At the PBE0-D4//rev-vdW-DF2 level, solid Dy(C9H19O4Si2)3(py) (C9H19O4Si2 has SMILES C[Si](C)(C)OC(=O)C=C([O-])O[Si](C)(C)C) (molecular crystal, sp. gr. C2/c, Z(primitive) = 4) (remark: the same calculation in rev-vdW-DF2 missed its lab check on differences between like compounds; the crystal wasn't fully relaxed) shows a static sublimation energy (no vibrations) of 192.9 kJ/mol, a sublimation enthalpy at 298 K (estimated as the static energy minus 2RT) of 187.9 kJ/mol and a D4 dispersion part of the static sublimation energy of 212.7 kJ/mol. At the r2SCAN+rVV10//rev-vdW-DF2 level, solid Zr(C8H14NO2)2(NEt2)2 (C8H14NO2 has SMILES COCCN=C(C)C=C(C)[O-]) (molecular crystal, sp. gr. P21/c, Z(primitive) = 4) (remark: the same calculation in rev-vdW-DF2 missed its lab check on differences between like compounds) shows a static sublimation energy (no vibrations) of 165.9 kJ/mol and a sublimation enthalpy at 298 K (estimated as the static energy minus 2RT) of 161.0 kJ/mol. At the r2SCAN-D4//rev-vdW-DF2 level, solid Ga(C19H36N3)Cl2 (C19H36N3 has SMILES CC(C)N(C(=NC1CCCCC1)[N-]C1CCCCC1)C(C)C) (hypothetical C2/c molecular crystal with 2 formula units in the primitive cell, packing taken from the Al analog) (remark: the same calculation in rev-vdW-DF2 missed its lab check on differences between like compounds) shows a static sublimation energy (no vibrations) of 142.2 kJ/mol, a sublimation enthalpy at 298 K (estimated as the static energy minus 2RT) of 137.3 kJ/mol and a D4 dispersion part of the static sublimation energy of 85.1 kJ/mol. At the PBE0-D4//rev-vdW-DF2 level, the sublimation 1/2 In2(C5H10N)2(Me)4(s) → InC7H16N(g) (C5H10N has SMILES [NH-]C1CCCC1) (molecular crystal, space group P21, hypothetical packing copied from the Al analogue) (remark: the same calculation in rev-vdW-DF2 missed its lab check on differences between like compounds; the real compound may be bridged, and far less volatile) shows a static sublimation energy (no vibrations) of 165.9 kJ/mol and a sublimation enthalpy at 298 K of 159.4 kJ/mol. At the r2SCAN-D4//rev-vdW-DF2 level, solid FePb2(hfac)6 (molecular crystal (P-1, 1 f.u. per primitive cell), disordered crystal modelled with a single ordered arrangement) (remark: the same calculation in rev-vdW-DF2 missed its lab check on differences between like compounds) shows a static sublimation energy (no vibrations) of 206.5 kJ/mol, a sublimation enthalpy at 298 K of 201.2 kJ/mol and a D4 dispersion part of the static sublimation energy of 120.2 kJ/mol. At the r2SCAN+rVV10//rev-vdW-DF2 level, solid Ti(C6H6NO)2(OiPr)2 (C6H6NO has SMILES Cc1cccc([O-])n1) (molecular crystal, space group P21/c, 8 formula units per primitive cell) (remark: the same calculation in rev-vdW-DF2 missed its lab check on differences between like compounds) shows a static sublimation energy (no vibrations) of 142.6 kJ/mol and a sublimation enthalpy at 298 K (estimated as the static energy minus 2RT) of 137.6 kJ/mol. According to PBE0-D4//rev-vdW-DF2, the sublimation In2(C7H16NO)2(tBu)4(s) → In2(C7H16NO)2(tBu)4(g) (C7H16NO has SMILES CC(C)(C)NCCC[O-]) (hypothetical molecular crystal isostructural with the Ga analogue, space group C2/c, 4 f.u. per primitive cell, ordered approximation to a disordered crystal) (remark: the same calculation in rev-vdW-DF2 missed its lab check on differences between like compounds) has a static sublimation energy (no vibrations) of 141.6 kJ/mol, a sublimation enthalpy at 298 K (estimated as the static energy minus 2RT) of 136.6 kJ/mol and a D4 dispersion part of the static sublimation energy of 164.1 kJ/mol. According to r2SCAN+rVV10//rev-vdW-DF2, the sublimation Mg2(C9H20NSi)4(s) → Mg2(C9H20NSi)4(g) (C9H20NSi has SMILES C[Si](C)(C)[N-]C1CCCCC1) (molecular crystal, space group P-1, 1 formula unit per primitive cell) (remark: the same calculation in rev-vdW-DF2 missed its lab check on differences between like compounds) has a static sublimation energy (no vibrations) of 211.0 kJ/mol and a sublimation enthalpy at 298 K of 210.4 kJ/mol. At the r2SCAN+rVV10//rev-vdW-DF2 level, solid Pt(C11H21N2)(allyl) (C11H21N2 has SMILES CC(=CC(C)=NC(C)C)[N-]C(C)C) (hypothetical P21/c molecular crystal with 4 formula units in the primitive cell, packing taken from the Pd analog) (remark: the same calculation in rev-vdW-DF2 missed its lab check on differences between like compounds) shows a static sublimation energy (no vibrations) of 126.5 kJ/mol and a sublimation enthalpy at 298 K (estimated as the static energy minus 2RT) of 121.6 kJ/mol. At the rev-vdW-DF2 level, the sublimation 1/2 Zr2(C8H20N2Si)4(s) → ZrC16H40N4Si2(g) (C8H20N2Si has SMILES CC(C)[N-][Si](C)(C)[N-]C(C)C) (molecular crystal, space group P21/c, 4 formula units per primitive cell) (remark: this method missed its lab check on differences between like compounds; this functional's sublimation energies depend on the pseudopotentials) shows a static sublimation energy (no vibrations) of 180.7 kJ/mol and a sublimation enthalpy at 298 K (estimated as the static energy minus 2RT) of 175.7 kJ/mol. According to r2SCAN-D4//rev-vdW-DF2, the sublimation Y2(OtBu)2(C5H5)4(s) → Y2(OtBu)2(C5H5)4(g) (hypothetical P21/c molecular crystal with 2 formula units in the primitive cell, packing taken from the Er analog) (remark: the same calculation in rev-vdW-DF2 missed its lab check on differences between like compounds) has a static sublimation energy (no vibrations) of 148.6 kJ/mol, a sublimation enthalpy at 298 K of 144.6 kJ/mol and a D4 dispersion part of the static sublimation energy of 98.4 kJ/mol. According to r2SCAN+rVV10//rev-vdW-DF2, solid Cr(hmds)2(tmeda) (molecular crystal, sp. gr. C2/c, Z(primitive) = 4) (remark: the same calculation in rev-vdW-DF2 missed its lab check on differences between like compounds) has a static sublimation energy (no vibrations) of 158.9 kJ/mol and a sublimation enthalpy at 298 K (estimated as the static energy minus 2RT) of 154.0 kJ/mol. At the r2SCAN+rVV10//rev-vdW-DF2 level, the sublimation 1/2 Mn2(C9H20N3)2(hmds)2(s) → MnC15H38N4Si2(g) (C9H20N3 has SMILES CCN(CC)C(=[N-])N(CC)CC) (molecular crystal, sp. gr. P-1, Z(primitive) = 2) (remark: the same calculation in rev-vdW-DF2 missed its lab check on differences between like compounds; the crystal's bond lengths may be wrong, to judge by measurements) shows a static sublimation energy (no vibrations) of 227.3 kJ/mol and a sublimation enthalpy at 298 K (estimated as the static energy minus 2RT) of 222.3 kJ/mol. At the r2SCAN-D4//rev-vdW-DF2 level, BNH3F3 as a crystalline solid (crystal type: molecular, space group: Pbca, formula units per cell: 8) (remark: the same calculation in rev-vdW-DF2 missed its lab check on differences between like compounds; the molecule's bonding changes as it leaves the crystal) shows a static sublimation energy (no vibrations) of 124.7 kJ/mol, a sublimation enthalpy at 298 K of 118.7 kJ/mol and a D4 dispersion part of the static sublimation energy of 16.7 kJ/mol. According to rev-vdW-DF2, solid C19H46N3SbSi3 (SMILES CC(C)(C)[N]1[Sb]2[N](C(C)(C)C)[Si](C)(C)C([Si]1(C)C)[Si](C)(C)[N]2C(C)(C)C) (molecular crystal, sp. gr. P21/c, Z(primitive) = 4) (remark: this method missed its lab check on differences between like compounds; this functional's sublimation energies depend on the pseudopotentials) has a static sublimation energy (no vibrations) of 141.0 kJ/mol, a sublimation enthalpy at 298 K (estimated as the static energy minus 2RT) of 136.0 kJ/mol, an energy to separate the crystal into unrelaxed molecules of 145.3 kJ/mol and an energy change of a free molecule on relaxing from its shape in the crystal of -4.3 kJ/mol. At the r2SCAN-D4//rev-vdW-DF2 level, solid Fe(C7H9O)(C5H5) (C7H9O has SMILES CC(O)c1cc[cH-]c1) (molecular crystal, space group I41cd, 8 formula units per primitive cell) (remark: the same calculation in rev-vdW-DF2 missed its lab check on differences between like compounds) shows a static sublimation energy (no vibrations) of 103.3 kJ/mol, a sublimation enthalpy at 298 K (estimated as the static energy minus 2RT) of 98.3 kJ/mol and a D4 dispersion part of the static sublimation energy of 53.7 kJ/mol.